Relaxed structures from a DFT study of atomic N adsorbed on fluorinated α-Al2O3(1-102), with 8.2 terminal F and 8.2 bridging F per nm²

They can include metastable forms and reference structures, such as a clean host or a free molecule. Learned potentials proposed many of the starting structures, and made any amorphous part.

A slab (Al60F40NO70, net moment 3 μB), relaxed in r2SCAN+rVV10 with the first 60 atoms held:
171
Lattice="10.7983 0 0 0.6738 11.2722 0 0 0 29" pbc="T T F"
F 8.85 0.266 5
F 0.411 1.904 5.001
F 4.666 2.52 5.001
F 7.024 4.159 5.001
F 0.482 4.775 5.001
F 2.84 6.413 5.001
F 7.095 7.029 5
F 9.453 8.667 5.001
F 2.911 9.284 5.001
F 5.269 10.922 5.001
F 1.98 0.335 6.452
F 6.678 0.714 6.452
F 8.594 2.59 6.452
F 2.493 2.968 6.452
F 4.409 4.844 6.452
F 9.107 5.222 6.452
F 11.023 7.099 6.452
F 4.922 7.477 6.452
F 6.838 9.353 6.452
F 0.738 9.731 6.452
Al 8.525 0.551 6.565
Al 0.829 1.789 6.566
Al 4.34 2.805 6.566
Al 7.442 4.043 6.566
Al 10.954 5.06 6.566
Al 3.258 6.297 6.566
Al 6.769 7.314 6.565
Al 9.871 8.552 6.565
Al 2.585 9.569 6.565
Al 5.686 10.806 6.566
O 10.213 0.896 7.395
O 4.372 1.134 7.395
O 6.029 3.15 7.395
O 10.986 3.389 7.395
O 1.844 5.405 7.395
O 6.801 5.643 7.395
O 8.458 7.659 7.395
O 2.617 7.898 7.395
O 4.273 9.914 7.395
O 9.231 10.152 7.395
Al 2.865 0.33 8.176
Al 6.187 1.45 8.176
Al 9.479 2.585 8.176
Al 2.002 3.704 8.176
Al 5.295 4.839 8.176
Al 8.616 5.959 8.176
Al 1.11 7.094 8.176
Al 4.431 8.213 8.176
Al 7.724 9.348 8.176
Al 11.045 10.468 8.176
O 8.004 1.367 8.489
O 1.796 1.802 8.488
O 3.819 3.622 8.489
O 8.411 4.057 8.489
O 10.433 5.876 8.489
O 4.226 6.311 8.489
O 6.248 8.13 8.489
O 10.84 8.565 8.489
O 2.063 10.385 8.489
O 6.655 10.82 8.489
O 5.495 1.722 9.85
O 1.299 3.979 9.847
O 5.917 4.414 9.847
O 3.734 8.492 9.848
O 4.154 11.172 9.848
O 10.086 2.162 9.853
O 7.925 6.234 9.856
O 1.72 6.672 9.851
O 8.338 8.917 9.855
O 10.349 10.746 9.853
Al 8.586 0.937 10.194
Al 1.105 2.059 10.191
Al 4.405 3.179 10.196
Al 7.722 4.307 10.194
Al 11.024 5.438 10.192
Al 3.537 6.554 10.188
Al 6.832 7.689 10.187
Al 10.153 8.811 10.192
Al 2.651 9.949 10.189
Al 5.97 11.069 10.193
O 7.101 0.088 10.913
O 1.23 0.348 10.907
O 2.908 2.342 10.902
O 7.844 2.608 10.928
O 9.528 4.611 10.93
O 3.646 4.846 10.86
O 5.344 6.859 10.896
O 10.275 7.11 10.927
O 1.157 9.113 10.915
O 6.095 9.363 10.928
Al 3.04 0.648 11.625
Al 6.338 1.778 11.645
Al 9.65 2.908 11.646
Al 2.193 4.015 11.637
Al 5.449 5.14 11.615
Al 8.781 6.262 11.644
Al 1.298 7.407 11.631
Al 4.585 8.518 11.626
Al 7.898 9.663 11.635
Al 11.213 10.794 11.62
O 4.849 0.524 11.973
O 9.453 0.976 11.976
O 0.664 2.794 11.975
O 5.254 3.219 11.967
O 7.278 5.073 12.002
O 1.095 5.477 11.971
O 3.1 7.303 11.983
O 7.703 7.732 11.983
O 9.711 9.561 11.982
O 3.511 9.984 11.969
O 4.718 5.393 13.221
O 2.354 0.883 13.328
O 6.949 1.264 13.316
O 2.756 3.571 13.328
O 5.178 8.094 13.328
O 1.01 10.35 13.326
O 8.962 3.172 13.361
O 9.383 5.873 13.37
O 0.609 7.647 13.352
O 7.202 9.889 13.396
Al 8.752 1.256 13.64
Al 1.312 2.372 13.637
Al 0.441 5.743 13.638
Al 6.963 8.006 13.611
Al 10.364 9.138 13.638
Al 2.823 10.272 13.633
Al 5.445 0.12 13.652
Al 4.632 3.622 13.738
Al 7.747 4.596 13.705
Al 3.778 6.816 13.658
O 10.582 1.573 14.417
O 4.737 1.763 14.445
O 6.397 3.684 14.363
O 0.549 4.076 14.432
O 8.856 8.349 14.427
O 2.972 8.575 14.438
O 4.631 10.572 14.444
O 9.618 10.833 14.425
O 2.224 6.078 14.46
O 7.155 6.392 14.533
Al 8.944 6.644 15.055
Al 6.409 2.13 15.229
Al 9.919 3.18 15.187
Al 8.222 9.969 15.197
Al 11.298 11.193 15.247
Al 3.322 0.922 15.262
Al 2.252 4.391 15.284
Al 1.588 7.678 15.252
Al 4.576 8.933 15.295
F 6.372 0.096 15.408
F 8.256 1.945 15.362
F 2.126 2.33 15.373
F 3.996 4.14 15.394
F 8.757 4.648 15.373
F 10.685 6.518 15.443
F 11.227 9.129 15.368
F 2.327 11.009 15.378
F 4.7 6.974 15.471
F 6.462 8.626 15.466
Al 6.431 6.698 16.293
F 8.221 6.821 16.65
F 10.243 0.145 16.814
F 3.738 0.848 16.836
F 6.167 2.454 16.842
F 10.242 3.064 16.783
F 1.816 4.685 16.828
N 6.259 4.711 16.84
F 1.988 7.581 16.827
F 4.298 9.326 16.846
F 8.517 9.659 16.774
F 5.871 7.147 17.757

A slab (Al60F40NO70, net moment 1 μB), relaxed in r2SCAN+rVV10 with the first 60 atoms held:
171
Lattice="10.7983 0 0 0.6738 11.2722 0 0 0 29" pbc="T T F"
F 8.85 0.266 5
F 0.411 1.904 5.001
F 4.666 2.52 5.001
F 7.024 4.159 5.001
F 0.482 4.775 5.001
F 2.84 6.413 5.001
F 7.095 7.029 5
F 9.453 8.667 5.001
F 2.911 9.284 5.001
F 5.269 10.922 5.001
F 1.98 0.335 6.452
F 6.678 0.714 6.452
F 8.594 2.59 6.452
F 2.493 2.968 6.452
F 4.409 4.844 6.452
F 9.107 5.222 6.452
F 11.023 7.099 6.452
F 4.922 7.477 6.452
F 6.838 9.353 6.452
F 0.738 9.731 6.452
Al 8.525 0.551 6.565
Al 0.829 1.789 6.566
Al 4.34 2.805 6.566
Al 7.442 4.043 6.566
Al 10.954 5.06 6.566
Al 3.258 6.297 6.566
Al 6.769 7.314 6.565
Al 9.871 8.552 6.565
Al 2.585 9.569 6.565
Al 5.686 10.806 6.566
O 10.213 0.896 7.395
O 4.372 1.134 7.395
O 6.029 3.15 7.395
O 10.986 3.389 7.395
O 1.844 5.405 7.395
O 6.801 5.643 7.395
O 8.458 7.659 7.395
O 2.617 7.898 7.395
O 4.273 9.914 7.395
O 9.231 10.152 7.395
Al 2.865 0.33 8.176
Al 6.187 1.45 8.176
Al 9.479 2.585 8.176
Al 2.002 3.704 8.176
Al 5.295 4.839 8.176
Al 8.616 5.959 8.176
Al 1.11 7.094 8.176
Al 4.431 8.213 8.176
Al 7.724 9.348 8.176
Al 11.045 10.468 8.176
O 8.004 1.367 8.489
O 1.796 1.802 8.488
O 3.819 3.622 8.489
O 8.411 4.057 8.489
O 10.433 5.876 8.489
O 4.226 6.311 8.489
O 6.248 8.13 8.489
O 10.84 8.565 8.489
O 2.063 10.385 8.489
O 6.655 10.82 8.489
O 5.492 1.729 9.85
O 10.096 2.148 9.849
O 5.905 4.413 9.85
O 7.913 6.238 9.849
O 1.311 3.984 9.852
O 1.727 6.666 9.853
O 3.736 8.492 9.855
O 8.338 8.923 9.853
O 10.351 10.736 9.855
O 4.151 11.176 9.853
Al 8.598 0.925 10.191
Al 1.11 2.051 10.195
Al 4.404 3.189 10.192
Al 7.721 4.303 10.191
Al 11.016 5.437 10.191
Al 3.536 6.564 10.194
Al 6.834 7.697 10.193
Al 10.155 8.809 10.191
Al 2.645 9.948 10.194
Al 5.968 11.07 10.191
O 7.102 0.095 10.909
O 1.23 0.343 10.921
O 2.915 2.354 10.916
O 7.846 2.597 10.91
O 9.524 4.585 10.874
O 3.662 4.864 10.919
O 5.341 6.864 10.917
O 10.268 7.101 10.88
O 1.16 9.11 10.922
O 6.092 9.367 10.915
Al 3.038 0.648 11.63
Al 6.356 1.772 11.624
Al 9.654 2.901 11.628
Al 2.162 4.036 11.637
Al 5.467 5.159 11.636
Al 8.783 6.265 11.614
Al 1.268 7.393 11.64
Al 4.599 8.533 11.634
Al 7.909 9.666 11.63
Al 11.212 10.766 11.652
O 4.853 0.544 11.97
O 9.458 0.956 11.975
O 0.672 2.794 11.974
O 5.261 3.227 11.971
O 7.266 5.048 11.98
O 1.089 5.482 11.996
O 3.091 7.314 11.997
O 7.704 7.736 11.98
O 9.715 9.548 11.999
O 3.516 9.99 11.985
O 9.365 5.761 13.237
O 2.355 0.908 13.333
O 6.943 1.329 13.327
O 8.969 3.123 13.327
O 2.762 3.615 13.347
O 0.529 7.632 13.288
O 5.196 8.108 13.337
O 7.22 9.926 13.334
O 4.773 5.426 13.352
O 1.016 10.338 13.374
Al 5.473 0.126 13.638
Al 8.762 1.242 13.64
Al 1.285 2.377 13.648
Al 4.578 3.502 13.64
Al 7.01 8.029 13.636
Al 7.944 4.642 13.658
Al 11.125 5.801 13.68
Al 3.705 6.907 13.667
Al 10.338 9.074 13.683
Al 2.84 10.28 13.658
O 10.586 1.563 14.43
O 4.738 1.815 14.428
O 6.379 3.828 14.401
O 0.558 4.05 14.428
O 4.651 10.606 14.426
O 9.619 10.805 14.439
O 7.153 6.349 14.494
O 8.786 8.345 14.52
O 3.023 8.596 14.486
O 2.199 6.151 14.551
Al 6.433 2.17 15.24
Al 9.924 3.161 15.239
Al 2.231 4.405 15.243
Al 5.709 5.401 15.226
Al 11.312 11.175 15.223
Al 3.337 0.928 15.269
Al 4.71 8.954 15.278
Al 8.187 9.982 15.257
F 6.351 0.125 15.374
F 8.269 1.936 15.364
F 2.18 2.376 15.372
F 4.089 4.256 15.383
F 8.684 4.49 15.376
N 10.343 6.332 15.437
F 4.619 6.899 15.392
F 6.528 8.765 15.375
F 11.311 9.026 15.412
F 2.362 11.021 15.384
Al 8.524 6.847 15.623
Al 1.81 7.718 15.558
F 11.127 6.778 16.503
F 10.322 0.099 16.806
F 3.749 0.856 16.837
F 6.12 2.462 16.808
F 10.362 3.051 16.805
F 1.935 4.698 16.822
F 6.211 5.312 16.776
F 4.504 9.348 16.84
F 8.59 9.832 16.827
F 2.489 7.757 17.032
F 8.214 7.127 17.183

A slab (Al60F40NO70, net moment 1 μB), relaxed in r2SCAN+rVV10 with the first 60 atoms held:
171
Lattice="10.7983 0 0 0.6738 11.2722 0 0 0 29" pbc="T T F"
F 8.85 0.266 5
F 0.411 1.904 5.001
F 4.666 2.52 5.001
F 7.024 4.159 5.001
F 0.482 4.775 5.001
F 2.84 6.413 5.001
F 7.095 7.029 5
F 9.453 8.667 5.001
F 2.911 9.284 5.001
F 5.269 10.922 5.001
F 1.98 0.335 6.452
F 6.678 0.714 6.452
F 8.594 2.59 6.452
F 2.493 2.968 6.452
F 4.409 4.844 6.452
F 9.107 5.222 6.452
F 11.023 7.099 6.452
F 4.922 7.477 6.452
F 6.838 9.353 6.452
F 0.738 9.731 6.452
Al 8.525 0.551 6.565
Al 0.829 1.789 6.566
Al 4.34 2.805 6.566
Al 7.442 4.043 6.566
Al 10.954 5.06 6.566
Al 3.258 6.297 6.566
Al 6.769 7.314 6.565
Al 9.871 8.552 6.565
Al 2.585 9.569 6.565
Al 5.686 10.806 6.566
O 10.213 0.896 7.395
O 4.372 1.134 7.395
O 6.029 3.15 7.395
O 10.986 3.389 7.395
O 1.844 5.405 7.395
O 6.801 5.643 7.395
O 8.458 7.659 7.395
O 2.617 7.898 7.395
O 4.273 9.914 7.395
O 9.231 10.152 7.395
Al 2.865 0.33 8.176
Al 6.187 1.45 8.176
Al 9.479 2.585 8.176
Al 2.002 3.704 8.176
Al 5.295 4.839 8.176
Al 8.616 5.959 8.176
Al 1.11 7.094 8.176
Al 4.431 8.213 8.176
Al 7.724 9.348 8.176
Al 11.045 10.468 8.176
O 8.004 1.367 8.489
O 1.796 1.802 8.488
O 3.819 3.622 8.489
O 8.411 4.057 8.489
O 10.433 5.876 8.489
O 4.226 6.311 8.489
O 6.248 8.13 8.489
O 10.84 8.565 8.489
O 2.063 10.385 8.489
O 6.655 10.82 8.489
O 5.495 1.72 9.85
O 1.298 3.98 9.848
O 5.918 4.412 9.841
O 3.732 8.495 9.848
O 4.157 11.175 9.849
O 10.091 2.157 9.852
O 7.93 6.245 9.854
O 1.716 6.674 9.854
O 8.332 8.913 9.865
O 10.346 10.738 9.853
Al 8.583 0.925 10.193
Al 1.112 2.056 10.19
Al 4.404 3.179 10.192
Al 7.725 4.307 10.19
Al 11.024 5.441 10.193
Al 3.532 6.56 10.189
Al 6.828 7.695 10.19
Al 10.149 8.813 10.195
Al 2.651 9.95 10.193
Al 5.974 11.066 10.194
O 7.099 0.086 10.925
O 1.229 0.346 10.907
O 2.91 2.342 10.901
O 7.846 2.602 10.918
O 9.532 4.609 10.925
O 3.643 4.846 10.853
O 5.342 6.86 10.882
O 10.275 7.114 10.932
O 1.155 9.116 10.927
O 6.095 9.365 10.929
Al 3.044 0.647 11.621
Al 6.339 1.777 11.637
Al 9.662 2.894 11.624
Al 2.189 4.021 11.632
Al 5.45 5.15 11.597
Al 8.78 6.279 11.634
Al 1.296 7.41 11.646
Al 4.584 8.52 11.628
Al 11.217 10.784 11.63
Al 7.884 9.652 11.666
O 4.852 0.534 11.982
O 9.455 0.96 11.968
O 0.671 2.789 11.975
O 5.255 3.22 11.958
O 7.286 5.07 11.961
O 1.088 5.478 11.977
O 3.095 7.308 11.988
O 7.691 7.726 12.029
O 9.705 9.554 11.994
O 3.515 9.995 11.97
O 4.714 5.4 13.196
O 2.365 0.89 13.321
O 6.946 1.297 13.333
O 8.977 3.133 13.325
O 2.758 3.58 13.329
O 5.186 8.096 13.294
O 9.377 5.844 13.372
O 0.585 7.653 13.367
O 7.212 9.921 13.407
O 1.003 10.368 13.351
Al 8.762 1.231 13.627
Al 1.327 2.367 13.637
Al 7.831 4.578 13.611
Al 2.838 10.294 13.644
Al 5.44 0.125 13.658
Al 4.622 3.642 13.702
Al 0.436 5.738 13.652
Al 3.796 6.83 13.678
Al 6.931 7.967 13.696
Al 10.332 9.142 13.658
O 6.421 3.748 14.299
O 10.589 1.556 14.423
O 0.558 4.056 14.444
O 2.193 6.084 14.447
O 2.941 8.648 14.431
O 9.59 10.815 14.434
O 4.759 1.812 14.472
O 8.819 8.32 14.468
O 4.644 10.594 14.477
O 7.18 6.253 14.569
Al 8.928 6.642 15.093
Al 6.449 2.184 15.161
Al 9.969 3.13 15.213
Al 1.602 7.707 15.221
Al 8.147 9.953 15.213
Al 11.3 11.161 15.238
Al 3.348 0.919 15.301
Al 2.273 4.414 15.274
F 8.753 4.509 15.34
Al 4.591 8.876 15.34
F 8.261 1.931 15.373
F 2.155 2.325 15.378
F 4.03 4.175 15.38
F 10.655 6.483 15.448
F 4.491 7.047 15.356
F 6.471 8.722 15.395
F 11.204 9.139 15.379
F 2.349 11.058 15.41
F 6.39 0.192 15.463
Al 6.716 5.462 16.27
N 6.52 3.5 16.671
F 8.255 6.372 16.723
F 10.246 0.159 16.802
F 3.901 0.982 16.846
F 10.229 3.041 16.823
F 1.837 4.645 16.83
F 1.928 7.589 16.814
F 8.52 9.678 16.785
F 4.311 9.376 16.869
F 5.665 6.093 17.336
F 6.372 3.225 17.977

A slab (Al60F40NO70, net moment 3 μB), relaxed in r2SCAN+rVV10 with the first 60 atoms held:
171
Lattice="10.7983 0 0 0.6738 11.2722 0 0 0 29" pbc="T T F"
F 8.85 0.266 5
F 0.411 1.904 5.001
F 4.666 2.52 5.001
F 7.024 4.159 5.001
F 0.482 4.775 5.001
F 2.84 6.413 5.001
F 7.095 7.029 5
F 9.453 8.667 5.001
F 2.911 9.284 5.001
F 5.269 10.922 5.001
F 1.98 0.335 6.452
F 6.678 0.714 6.452
F 8.594 2.59 6.452
F 2.493 2.968 6.452
F 4.409 4.844 6.452
F 9.107 5.222 6.452
F 11.023 7.099 6.452
F 4.922 7.477 6.452
F 6.838 9.353 6.452
F 0.738 9.731 6.452
Al 8.525 0.551 6.565
Al 0.829 1.789 6.566
Al 4.34 2.805 6.566
Al 7.442 4.043 6.566
Al 10.954 5.06 6.566
Al 3.258 6.297 6.566
Al 6.769 7.314 6.565
Al 9.871 8.552 6.565
Al 2.585 9.569 6.565
Al 5.686 10.806 6.566
O 10.213 0.896 7.395
O 4.372 1.134 7.395
O 6.029 3.15 7.395
O 10.986 3.389 7.395
O 1.844 5.405 7.395
O 6.801 5.643 7.395
O 8.458 7.659 7.395
O 2.617 7.898 7.395
O 4.273 9.914 7.395
O 9.231 10.152 7.395
Al 2.865 0.33 8.176
Al 6.187 1.45 8.176
Al 9.479 2.585 8.176
Al 2.002 3.704 8.176
Al 5.295 4.839 8.176
Al 8.616 5.959 8.176
Al 1.11 7.094 8.176
Al 4.431 8.213 8.176
Al 7.724 9.348 8.176
Al 11.045 10.468 8.176
O 8.004 1.367 8.489
O 1.796 1.802 8.488
O 3.819 3.622 8.489
O 8.411 4.057 8.489
O 10.433 5.876 8.489
O 4.226 6.311 8.489
O 6.248 8.13 8.489
O 10.84 8.565 8.489
O 2.063 10.385 8.489
O 6.655 10.82 8.489
O 5.492 1.727 9.851
O 10.093 2.157 9.851
O 1.308 3.981 9.851
O 5.908 4.412 9.85
O 7.922 6.236 9.85
O 1.723 6.666 9.851
O 3.737 8.49 9.851
O 8.337 8.921 9.85
O 10.351 10.744 9.851
O 4.152 11.175 9.851
Al 8.59 0.929 10.191
Al 1.109 2.051 10.191
Al 4.405 3.184 10.191
Al 7.723 4.306 10.191
Al 11.02 5.438 10.191
Al 3.538 6.56 10.192
Al 6.834 7.693 10.191
Al 10.152 8.814 10.191
Al 2.65 9.947 10.191
Al 5.967 11.069 10.191
O 7.099 0.093 10.911
O 1.231 0.346 10.912
O 2.914 2.348 10.912
O 7.844 2.601 10.912
O 9.528 4.602 10.911
O 3.66 4.855 10.912
O 5.343 6.856 10.912
O 10.274 7.11 10.912
O 1.159 9.111 10.912
O 6.089 9.364 10.912
Al 3.037 0.643 11.633
Al 6.353 1.765 11.633
Al 9.651 2.897 11.633
Al 2.169 4.02 11.633
Al 5.466 5.152 11.633
Al 8.782 6.274 11.632
Al 1.282 7.406 11.633
Al 4.597 8.528 11.633
Al 7.895 9.661 11.632
Al 11.211 10.783 11.633
O 4.851 0.537 11.976
O 9.451 0.968 11.975
O 0.667 2.792 11.976
O 5.266 3.222 11.975
O 7.28 5.045 11.974
O 1.082 5.477 11.976
O 3.096 7.3 11.976
O 7.696 7.731 11.975
O 9.71 9.555 11.975
O 3.511 9.985 11.976
O 2.349 0.893 13.334
O 6.941 1.328 13.333
O 8.963 3.148 13.333
O 2.757 3.583 13.335
O 4.778 5.402 13.334
O 9.37 5.837 13.331
O 0.595 7.657 13.335
O 5.185 8.091 13.334
O 7.207 9.911 13.333
O 1.001 10.346 13.333
Al 5.466 0.109 13.65
Al 8.755 1.246 13.649
Al 4.572 3.5 13.649
Al 7.896 4.618 13.649
Al 0.385 5.753 13.65
Al 7 8.009 13.649
Al 10.323 9.128 13.649
Al 1.281 2.364 13.651
Al 3.712 6.872 13.651
Al 2.816 10.263 13.651
O 10.572 1.562 14.433
O 4.731 1.8 14.433
O 6.387 3.814 14.429
O 0.547 4.054 14.433
O 2.203 6.071 14.435
O 7.161 6.309 14.431
O 8.816 8.325 14.432
O 2.976 8.562 14.435
O 4.631 10.579 14.434
O 9.588 10.818 14.432
Al 3.319 0.906 15.262
Al 6.418 2.146 15.261
Al 9.933 3.161 15.262
Al 2.234 4.401 15.263
Al 5.75 5.414 15.261
Al 8.845 6.655 15.263
Al 1.56 7.671 15.257
Al 4.662 8.909 15.264
Al 8.178 9.924 15.261
Al 11.275 11.164 15.262
F 6.351 0.104 15.371
F 8.264 1.984 15.371
F 2.168 2.36 15.373
F 4.082 4.24 15.375
F 8.782 4.615 15.37
F 10.692 6.49 15.37
F 4.601 6.865 15.374
F 6.509 8.747 15.372
F 11.207 9.126 15.369
F 2.324 11 15.372
F 10.278 0.173 16.828
F 3.73 0.788 16.828
F 6.09 2.423 16.826
F 10.344 3.045 16.828
F 1.904 4.679 16.828
F 6.202 5.281 16.814
F 8.526 6.942 16.828
F 1.953 7.565 16.828
F 4.337 9.186 16.831
F 8.589 9.811 16.827
N 4.018 6.305 18.523
